First-principles data

compound  space group  case  theory  tensile surface stress averaged over directions [N/m]
Ca3SeS2  P-3m1, no. 164  (10-11) surface, top layer half a plane of Ca, then S, Ca and Se  r²SCAN  0.2
scandium bismuth sulfide (Sc5Bi3S)  P63/mcm, no. 193  (0001) surface, top layer half a plane of Sc2S, then Sc3Bi3  r²SCAN  0.8
NaCl-type HgTe  -  (110) surface, top layer half a plane of HgTe, then HgTe  r2SCAN+rVV10  0.7
orthorhombic PdS2  -  (001) surface, top layer S, then Pd  r2SCAN+rVV10  0.4